1. the reaction Ta(NH2)F3* → TaF3* + NH2* on N-terminated ε-TaN(10-11): rev-vdW-DF2 (remark: this method missed its lab check) activation barrier from the adsorbed reactant 0.69 eV
2. elementary step IrO(CH2CHCHCH2)* + * → IrO* + CH2CHCHCH2* on Ir(111): RPBE//rev-vdW-DF2 activation barrier from the adsorbed reactant 0.57 eV